Calculated properties

## tetragonal Al2FeCr3 (space group P4mm, #99)
r²SCAN results
average iron spin moment with its induced spin polarisation included: 2.57 μ_B

## orthorhombic Li2HPO4 (dilithium phosphate) (space group Pmn2_1, #31)
HSE06 results
computed E_g: 7.1 eV